Computed values

## orthorhombic Mg2SiO4 [Pbam], at 7.5 GPa
rigid-ion Morse (force field) results
ΔH relative to Pnma: 66.06 meV per atom

## orthorhombic YScIn2N4 [Pmm2]
hybrid DFT (HSE06) results
calculated direct gap Eg,dir: 2.464 eV

## WS2, sheet
WC results
softest optical mode frequency at q = 0 (negative if unstable): 293.4 cm-1

## hexagonal Al2B2As3P [P-6m2]
PBE+D3(BJ) results
softest optical mode frequency at q = 0 (negative if unstable): -349.6 cm-1